Calculations on the C11b WSi<sub>2</sub> (314) twin boundary with PBEsol (remark: not checked against measurements) yield a work of separation into two free surfaces of 3.51 J m-2.
Calculations on the Σ85 (920)[001] symmetric tilt grain boundary in fcc Cu with PBEsol (remark: not checked against measurements) yield a work of separation into two free surfaces of 2.91 J m-2.